Computed values

* strontium metavanadate (SrV2O6) [C222, No. 21]: r2SCAN meta-GGA (remark: without LO-TO splitting) highest optical phonon frequency at Γ 1001 cm-1